Calculated properties

* subsurface interstitial P under the Si-terminated tetragonal WSi2(112) surface, 1.2 P atoms/nm², most stable site 2.15 to 4.3 Å deep: rev-vdW-DF2 (remark: metastable, as a structure with a displaced host atom lies over 1 eV lower) vibrational frequency of P in the fixed host (lowest of three modes) 215 cm⁻¹, vibrational frequency of P in the fixed host (middle of three modes) 345 cm⁻¹, vibrational frequency of P in the fixed host (highest of three modes) 602 cm⁻¹